First-principles data

Formula	Symmetry	System	Functional	Result
monoclinic Ag2 Ni3 Sn2	C2/m	-0.75% uniaxial deformation along [010]	DFT-PBE	longest Ag bond length in the first coordination shell 2.877 Å; average Poisson strain 0.276 %
Na4AgAlSn2	C2/m	+2% uniaxial strain along [001]	DFT-PBEsol	longest Ag bond length in the first coordination shell 2.832 Å; average Poisson strain -0.475 %
orthorhombic Ag1 Br1 Cl1 In1	Amm2	-	rev-vdW-DF2	longest Ag bond length in the first coordination shell 2.860 Å
monoclinic Ag5 Cu2 In3	Pm	biaxial ε∥ = +3%, (001) plane	DFT-PBE	longest Ag bond length in the first coordination shell 3.368 Å; lattice strain Δd/d0 of the (001) planes -3.037 %
MoAg	Cmmm	+3% uniaxial strain along [100]	DFT-PBEsol	longest Ag bond length in the first coordination shell 3.453 Å
monoclinic Ag1 F6 Na5	P2/m	+0.8% uniaxial deformation along [100]	DFT-PBE	longest Ag bond length in the first coordination shell 2.511 Å; average Poisson strain -0.232 %
AgCu5Sn2	Pm	-2% biaxial strain in the (010) plane	DFT-PBEsol	longest Ag bond length in the first coordination shell 2.824 Å; lattice strain Δd/d0 of the (010) planes 2.356 %
orthorhombic Ag5 Cu1 Sn2	Pmm2	biaxial ε∥ = +3%, (001) plane	DFT-PBEsol	longest Ag bond length in the first coordination shell 3.110 Å; lattice strain Δd/d0 of the (001) planes -3.117 %
orthorhombic Ag3 Al8 Cu1	C222	biaxial ε∥ = -0.8%, (001) plane	DFT (r2SCAN)	longest Ag bond length in the first coordination shell 2.797 Å; lattice strain Δd/d0 of the (001) planes 0.704 %
orthorhombic Ag2 Au1 In2	Aea2	-	DFT (r2SCAN)	longest Ag bond length in the first coordination shell 3.172 Å
orthorhombic Ag3 W4	Fmm2	-1.5% uniaxial deformation along [001]	DFT (r2SCAN)	longest Ag bond length in the first coordination shell 3.238 Å; average Poisson strain 0.352 %
Ag3VO4	P-1	+1% biaxial strain in the (001) plane	DFT (r2SCAN)	longest Ag bond length in the first coordination shell 2.387 Å; lattice strain Δd/d0 of the (001) planes -1.093 %
orthorhombic Ag3 Hg2 Zr3	Pmm2	pressurized to 4 GPa	DFT-PBEsol	longest Ag bond length in the first coordination shell 3.058 Å; volumetric change -3.427 %
orthorhombic silver sesquioxide	Fdd2	-1% uniaxial deformation along [001]	DFT-PBEsol	longest Ag bond length in the first coordination shell 2.037 Å; average Poisson strain 0.291 %
monoclinic Ag3 Bi2 In3	Pm	biaxial ε∥ = -2%, (001) plane	DFT (r2SCAN)	longest Ag bond length in the first coordination shell 3.610 Å; lattice strain Δd/d0 of the (001) planes 3.514 %
orthorhombic Ag1 Co1 Si2	Pmn2₁	pressurized to 3 GPa	DFT-PBEsol	longest Ag bond length in the first coordination shell 3.068 Å; volumetric change -2.118 %
orthorhombic Ag7 Cd1	Cmmm	biaxial ε∥ = +2%, (010) plane	DFT-PBEsol	longest Ag bond length in the first coordination shell 2.972 Å; lattice strain Δd/d0 of the (010) planes -2.939 %
orthorhombic Ag2 O2 Pd1	Immm	-	DFT-PBEsol	longest Ag bond length in the first coordination shell 2.250 Å
orthorhombic Ag3 Cd1	Pnnm	biaxial ε∥ = +0.5%, (100) plane	DFT-PBEsol	longest Ag bond length in the first coordination shell 2.957 Å; lattice strain Δd/d0 of the (100) planes -0.507 %
orthorhombic Ag2 Cl1 H2 P1	Amm2	pressurized to 3 GPa	PBE+D3(BJ)	longest Ag bond length in the first coordination shell 2.961 Å; volumetric change -10.45 %
orthorhombic Ag2 As1 Bi1 K4	Amm2	biaxial ε∥ = +1.5%, (001) plane	DFT-PBEsol	longest Ag bond length in the first coordination shell 3.280 Å; lattice strain Δd/d0 of the (001) planes -1.149 %
monoclinic Ag4 O4 Pb1 Sr1	C2	biaxial ε∥ = +1.5%, (010) plane	DFT-PBE	longest Ag bond length in the first coordination shell 2.113 Å; lattice strain Δd/d0 of the (010) planes -2.361 %
Zr2CoAg	Amm2	-1% biaxial strain in the (010) plane	DFT-PBE	longest Ag bond length in the first coordination shell 3.374 Å; lattice strain Δd/d0 of the (010) planes 1.458 %
monoclinic Ag1 W3	P2/m	-3% uniaxial deformation along [010]	DFT-PBE	longest Ag bond length in the first coordination shell 3.413 Å; average Poisson strain 1.483 %